DFT results

Calculations on MnPt3 [P4/mmm] (+2.4% biaxial strain in the (001) plane, other dimensions held) with r2SCAN meta-GGA yield a density of states within about 0.4 eV of the Fermi energy of 0.888 states/eV per atom, a largest local magnetic moment (spin contribution) of 4.014 μB and an average of the two in-plane principal stresses (tension taken as positive) of 10.29 GPa. When unstrained MnPt3 (Pm-3m) is measured, the ordered moment is 3.6 μB (for Mn).

Calculations on ordered PtSi0.5Sn0.5 [Fdd2] with optB88-vdW yield a density of states within about 0.4 eV of the Fermi energy of 0.396 states/eV per atom.

Calculations on Sr4Mg4SnPb3 [Pm] (on the lattice of Sr4Mg4Ga3Sn) with DFT-LDA yield a density of states within about 0.4 eV of the Fermi energy of 0.184 states/eV per atom.

With DFT (PBEsol), we obtain for Nb3VAs4Te4 [C2] (at 8 GPa) a density of states within about 0.4 eV of the Fermi energy of 0.724 states/eV per atom and a largest local magnetic moment (spin contribution) of 0.000 μB.

With r2SCAN meta-GGA, we obtain for C14 Laves phase TiCr2 (-0.75% biaxial strain in the (10-10) plane) a density of states within about 0.4 eV of the Fermi energy of 0.662 states/eV per atom, an elastic strain energy of 1.612 meV atom⁻¹ and an average of the two in-plane principal stresses (tension taken as positive) of -2.615 GPa.

Calculations on V6MnCo [Cmmm] (at 10 GPa) with BEEF-vdW yield a density of states within about 0.4 eV of the Fermi energy of 0.859 states/eV per atom.

Calculations on Hf5Ga3 [P63/mcm] (-0.8% biaxial strain in the (0001) plane) with DFT (PBEsol) yield a density of states within about 0.4 eV of the Fermi energy of 0.730 states/eV per atom, an elastic strain energy of 2.296 meV atom⁻¹ and an average of the two in-plane principal stresses (tension taken as positive) of -2.440 GPa.

With DFT (PBEsol), we obtain for CrAu2 [I4/mmm] (-1.2% uniaxial strain along [001]) a density of states within about 0.4 eV of the Fermi energy of 0.689 states/eV per atom, a largest local magnetic moment (spin contribution) of 3.336 μB, a magnetocrystalline anisotropy energy (positive for an easy axis) of 0.092 meV atom⁻¹, an E_MCA/V (easy axis positive) of 0.912 MJ/m³, an orbital magnetic moment of the most magnetic element of -0.043 μB and an elastic strain energy of 1.265 meV atom⁻¹.

With DFT (PBEsol), we obtain for HfZr2Mn3 [P-3m1] (spins ferromagnetic) (remark: doubtful: the average over energy may be far from the value at the Fermi level itself, and can even change the other way) a density of states within about 0.4 eV of the Fermi energy of 1.260 states/eV per atom.

Calculations on Pd3Sb2S8 [P-3m1] (on the lattice of Pd3V2S8) with rVV10 yield a density of states within about 0.4 eV of the Fermi energy of 0.373 states/eV per atom.

Calculations on ScHf3C2Te2 [P3m1] with DFT-LDA yield a density of states within about 0.4 eV of the Fermi energy of 0.334 states/eV per atom.

With SCAN, we obtain for LuCu6Se8 [Fm-3m] a density of states within about 0.4 eV of the Fermi energy of 0.324 states/eV per atom.

With DFT (PBEsol), we obtain for Mn3AuN [P-4m2] (+3% biaxial strain in the (110) plane, other dimensions held) a density of states within about 0.4 eV of the Fermi energy of 0.907 states/eV per atom, a largest local magnetic moment (spin contribution) of 3.128 μB, an elastic strain energy of 19.10 meV atom⁻¹ and an average of the two in-plane principal stresses (tension taken as positive) of 8.631 GPa.

Calculations on ScZrP2 [Fd-3m] with r2SCAN meta-GGA yield a density of states within about 0.4 eV of the Fermi energy of 0.346 states/eV per atom and an energy difference ΔE with respect to the R-3m ordered configuration of -0.051 meV atom⁻¹.

With HSE06 hybrid DFT, we obtain for V3WSi2C6 [P3m1] (on the lattice of Nb3WSi2C6) a density of states within about 0.4 eV of the Fermi energy of 0.335 states/eV per atom.

Calculations on GeSn3S6Te2 [P3m1] (+2.25% shear strain between [11-20] and [1-100]) with vdW-DF-cx (remark: doubtful: the average over energy may be far from the value at the Fermi level itself, and can even change the other way) yield a density of states within about 0.4 eV of the Fermi energy of 0.267 states/eV per atom.

With DFT (PBEsol), we obtain for Ru4CoPtAl6 [P4/mmm] (+0.5% biaxial strain in the (001) plane) a density of states within about 0.4 eV of the Fermi energy of 0.617 states/eV per atom, an elastic strain energy of 0.663 meV atom⁻¹ and an average of the two in-plane principal stresses (tension taken as positive) of 1.722 GPa.

With r2SCAN meta-GGA, we obtain for Co2Ir3Al4 [Pmmm] (spins parallel) a density of states within about 0.4 eV of the Fermi energy of 0.544 states/eV per atom, a spin polarization near E_F of -45.25 % and a largest local magnetic moment (spin contribution) of 2.209 μB.

Calculations on Li3AsSSe3 [Cc] with mBEEF yield a density of states within about 0.4 eV of the Fermi energy of 0.360 states/eV per atom.

With r2SCAN+D3(BJ), we obtain for CuV3O8 [C2/m] a density of states within about 0.4 eV of the Fermi energy of 0.228 states/eV per atom, a spin polarization near E_F of 15.95 % and a largest local magnetic moment (spin contribution) of 0.797 μB.

With BEEF-vdW, we obtain for Mn4FeRu3Ni4Ga4 [P-43m] a density of states within about 0.4 eV of the Fermi energy of 0.653 states/eV per atom, a spin polarization near E_F of 54.88 % and a largest local magnetic moment (spin contribution) of 3.106 μB.

With DFT (PBEsol), we obtain for Hf2MnPt9 [I4/mmm] (remark: not the ground state) a density of states within about 0.4 eV of the Fermi energy of 0.554 states/eV per atom, a spin polarization near E_F of 20.66 % and a largest local magnetic moment (spin contribution) of 4.038 μB.

With r2SCAN meta-GGA, we obtain for Sc8AsPBi6 [Immm] (+0.5% biaxial strain in the (100) plane) a density of states within about 0.4 eV of the Fermi energy of 0.215 states/eV per atom, an elastic strain energy of 0.449 meV atom⁻¹ and an average of the two in-plane principal stresses (tension taken as positive) of 0.653 GPa.

Calculations on Ba7Ga3O2 [Cmmm] with HSE06 hybrid DFT yield a density of states within about 0.4 eV of the Fermi energy of 0.520 states/eV per atom.

Calculations on HfSnTe4 [P-3m1] with r2SCAN+rVV10 yield a density of states within about 0.4 eV of the Fermi energy of 0.276 states/eV per atom.

Calculations on Mg2GdAu [I4/mmm] with DFT (PBEsol) yield a density of states within about 0.4 eV of the Fermi energy of 1.274 states/eV per atom, a largest local magnetic moment (spin contribution) of 6.888 μB, a Hill-averaged shear modulus G_H of 28.41 GPa, a VRH Young's modulus of 74.45 GPa, a highest Gamma-point phonon wavenumber of the calculated cell of 265.5 cm-1 and a VRH Poisson's ratio of 0.310.

Calculations on Ti3Co3RhAl [C2221] with EV93 yield a density of states within about 0.4 eV of the Fermi energy of 0.683 states/eV per atom, a spin polarization near E_F of 46.65 % and a largest local magnetic moment (spin contribution) of 1.117 μB.

Calculations on Mo4Ru2NiAl9 [P4mm] (on the lattice of Ti4Ru2NiAl9) with optB86b-vdW yield a density of states within about 0.4 eV of the Fermi energy of 0.906 states/eV per atom.

With r2SCAN meta-GGA, we obtain for Co5Al4Ge [P4/mmm] (spins ferromagnetic) a density of states within about 0.4 eV of the Fermi energy of 0.354 states/eV per atom, a spin polarization near E_F of 41.26 % and a largest local magnetic moment (spin contribution) of 0.773 μB.

Calculations on La6HfSc2 [C2/m] (C2/m order with 67% unlike pairs) with r2SCAN-L yield a density of states within about 0.4 eV of the Fermi energy of 1.470 states/eV per atom.

With BEEF-vdW, we obtain for ordered Hf0.5Ti0.5Pt5 [C2/m] a density of states within about 0.4 eV of the Fermi energy of 0.778 states/eV per atom.

With r2SCAN+rVV10, we obtain for CrOBrCl3 [P1] (on the lattice of MoOBrCl3) a density of states within about 0.4 eV of the Fermi energy of 0.521 states/eV per atom, a spin polarization near E_F of 51.64 % and a largest local magnetic moment (spin contribution) of 0.987 μB.